Calculated properties

According to LDA, H substituting for O (site 1 of 4) in GeTi3O8 [P2/m] (6.25% H) (remark: doubtful: the moment doesn't fit the electron count, so bands are partly filled on this k-mesh) has a total spin magnetic moment of the cell of 0.505 μ_B and a maximum local spin moment of 0.181 μ_B.
According to HSE, a (010)-oriented surface of Sn$_3$GeSi$_2$ [No. 8] (8.5 Å slab, dangling bonds saturated with H) has a calculated energy gap of 1.58 eV.
According to HSE, a $\mathrm{V_{Rh}}^{0}$ center (site 2 of 2) in Rh$_2$Sb [No. 62] (Rh-rich limit, 24-atom supercell) (remark: doubtful: it includes the strain energy of another functional's geometry) has an energy of formation of 0.95 eV.
At the r²SCAN level, Pb3SSe2 [P21/m] shows a calculated energy gap of 0.68 eV.
At the HSE level, a (11$\bar{2}$0)-oriented surface of MgHf$_4$InN$_2$ [No. 187] (6.4 Å thick film) shows a near-Fermi-level density of states (DOS, window half-width ≈ 0.2 eV) of 0.415 states/eV per atom.
At the HSE level, Ta$_8$B$_{15}$P [No. 187] shows a near-Fermi-level density of states (DOS, window half-width ≈ 0.4 eV) of 0.291 states/eV per atom.
According to r²SCAN, ordered HgSe$_{0.125}$S$_{0.375}$Te$_{0.5}$ [No. 5] has an atomic volume of 31.0 Å^3/atom.
According to r2SCAN+D4, ordered In$_{0.75}$Ga$_{0.25}$Se$_{0.75}$S$_{0.25}$ [No. 26] has a reciprocal of the direction-averaged inverse hole effective mass of 0.289 m_0.
According to r²SCAN, D03 Fe$_3$Co has a near-Fermi-level density of states (DOS, window half-width ≈ 0.4 eV) of 0.490 states/eV per atom, a spin polarisation of the electronic states near the Fermi level of -43.50 %, a maximum local spin moment of 2.871 μ_B and a local orbital moment on the most magnetic species of 0.052 μ_B.
According to SevenNet-l3i5 (machine-learned potential), a (110)-oriented surface of Ga$_2$AsBi [No. 122] (10.6 Å thick film) has a specific surface energy of 0.40 J m-2.
At the r2SCAN+rVV10 level, Zr4RuRh [P4/mmm] shows an E$_{form}$ of -0.53 eV/atom.
According to WC, a $\mathrm{V_{Ba}}^{0}$ center in BaCu [No. 166] (Ba-rich limit, 28-atom supercell) (remark: doubtful: it includes the strain energy of another functional's geometry) has an energy of formation of 2.69 eV.
At the GFN1-xTB (tight binding) level, ordered Al$_{0.3}$In$_{0.1}$Ga$_{0.6}$P [No. 1] shows an atomic volume of 22.4 Å^3/atom.
At the LDA level, CsLuTe2 [R-3m] shows a calculated lowest direct bandgap of 1.702 eV.
At the evGW@r2SCAN level, LiLa$_2$FeO$_6$ [No. 148] (remark: not the ground state) shows a calculated largest energy gap near the Fermi level of 3.461 eV and a calculated HOMO-LUMO energy gap ΔE$_{HL}$ of 3.461 eV.
At the LDA level, ZrScAl6 [Fm-3m] (remark: doubtful: it includes the strain energy of another functional's geometry) shows an E$_{form}$ of -0.51 eV/atom.